DFT results

monoclinic ZrO2 in P21/c, +2% uniaxial strain along [001], other dimensions held by PBE (remark: doubtful) -> orientationally averaged effective hole mass (harmonic average) 2.551 m₀
monoclinic MgPbGe2N4 in Cm, external pressure of 4 GPa by revTPSS (remark: doubtful) -> orientationally averaged effective hole mass (harmonic average) 0.672 m₀
Nowotny–Juza lithium zinc phosphide, +1% isotropic strain within the (001) plane by PBEsol -> orientationally averaged effective hole mass (harmonic average) 0.213 m₀, total energy per atom referenced to zero strain 1.297 meV per atom, average in-plane stress (σxx + σyy)/2 (tensile > 0) 1.471 GPa
tetragonal In2NiSn in P4/mmm by PBE -> V/N 21.2 Å³ per atom